[B2GP-PLYP-D3(BJ)//ωB97X-D3(BJ)] gaseous GeCl3(NH2), name: aminotrichlorogermane (remark: not checked against measurements): vertical ionization energy = 10.81 eV, adiabatic ionization energy = 9.90 eV, adiabatic electron affinity = 1.40 eV, anion vertical detachment energy = 3.30 eV
[B2GP-PLYP-D3(BJ)//ωB97X-D3(BJ)] gaseous AlCl2(NH2), name: amidodichloroaluminium: vertical ionization energy = 10.47 eV
[B2GP-PLYP-D3(BJ)//ωB97X-D3(BJ)] gaseous GeOI, name: iodooxogermanium (remark: not checked against measurements): vertical ionization energy = 9.85 eV, adiabatic ionization energy (the cation is rearranged) = 8.07 eV, adiabatic electron affinity = 3.66 eV
[r2SCAN-D4//ωB97X-D3(BJ)] gaseous Mo(C4H6)(CO)2, name: (butadiene)dicarbonylmolybdenum (remark: not checked against measurements): vertical ionization energy = 7.36 eV, vertical electron affinity = 1.22 eV, adiabatic electron affinity = 1.52 eV, anion vertical detachment energy = 1.84 eV